DFT results

crystal  symmetry  case  method  ρ(300 K) [μΩ·cm]  experiment
B1 NbC  -  -1% (110) biaxial strain  DFT-PBEsol  16.7  unstrained NbC (cubic (A1), Fm-3m): resistivity = 35 μΩ cm
TaIr7  Fm-3m  -  DFT (r2SCAN)  11.1  -
ScZn2Al  P4/mmm  at the lattice parameters of ScZn2Ga  DFT (r2SCAN)  14.0  -
Sc2AsS  P6_3/mmc  -  DFT (r2SCAN)  24.4  -
AgPtNiZn  I-4m2  -  DFT-PBEsol  5.9  -
Nb3W5  I-4m2  -  DFT (r2SCAN)  5.0  -
LaYPd4Al2  P-6m2  -  DFT (r2SCAN)  17.8  -
γ-Nb4N3  I4/mmm  -  DFT-PBEsol  27.5  NbN0.75 (alloy): resistivity = 109 μΩ cm (300 K)